First-principles data

non-crystalline SiO2 with 4.1 F atoms per square nanometre, reaction Si* + F* + HCOOH(g) → Si(HCOO)* + HF(g) at a top Si atom (originally bonded to 3 O and 1 F), 1.45 nm² cell | r2SCAN+rVV10 (remark: not checked against measurements; a state may be metastable; one patch of a glass that a learned potential made) | energy of reaction for ligand uptake: 0.55 eV
Cl adatom on Ru(0001) | detailed balance with unit sticking on RPBE//rev-vdW-DF2 (remark: the same calculation in rev-vdW-DF2 missed its lab check on binding energies) | log10(kd/s⁻¹) for desorption at 200 °C: -21.2 | log10(kd/s⁻¹) for desorption at 300 °C: -15.0 | log10(kd/s⁻¹) for desorption at 400 °C: -10.6
gas-phase dissociative ionization e⁻ + HfCpH3 → HfCpH2 + H⁺ + 2 e⁻ | CCSD(T)//ωB97X-D3(BJ) (remark: not checked against measurements) | thermochemical onset at 0 K: 16.96 eV
polar o-HfO2 with 3.12% of the cations replaced by Sr and 1.56% of the O sites left vacant as compensation, (111) film at -3% biaxial strain, one quasi-random Hf31SrO63 cell, uniform polarization reversal through the tetragonal structure | DFT (LDA) (remark: the same calculation in r2SCAN+rVV10 missed its lab check; the tetragonal structure is no minimum here, so the path may pass by others; real films switch at far lower fields) | homogeneous-switching coercive field from the path's steepest slope, forward: 17.0 MV/cm | intrinsic coercive field for backward switching, from the steepest slope of the energy path: 14.0 MV/cm
amorphous Si3N4 with 4.3×10¹⁴ cm⁻² NH2 and 4.3×10¹⁴ cm⁻² NH, tricarbonyl(trimethylenemethane)ruthenium adsorbed on a full inhibitor layer of benzoic acid (bound by PhCOOH + NH2* → C7H5O2* + NH3; 4.3 per nm²), 1.16 nm² cell, gas at 10 Pa | transition-state theory on rev-vdW-DF2//r2SCAN+rVV10 (remark: not checked against measurements; one patch of a glass that a learned potential made; the slab has a lower form; with estimated vibrations) | common logarithm of the fraction of sites occupied by the intact molecule at equilibrium at 250 °C, disregarding reactions: -10.2
ZrO2:Ni (9.38 cat%) in the monoclinic P21/c phase with compensating V_O on 4.69% of sites, stress-free, one quasi-random Zr29Ni3O61 cell | r2SCAN+rVV10 | Bader charge of Ni (average): 1.31 e | Bader charge of Zr (average): 2.67 e | Bader charge of O (average): -1.33 e
gaseous MoO(OSi(OSiH3)3)(CH3)Br2 | ωB97X-D3(BJ) | electric dipole magnitude: 1.95 D
gaseous TiH2F2, name: difluorodihydridotitanium | ωB97X-D3(BJ) | stockholder (Hirshfeld) charge on Ti: 0.67 e | Hirshfeld charge on each H atom: -0.12 e | Hirshfeld charge on each F atom: -0.22 e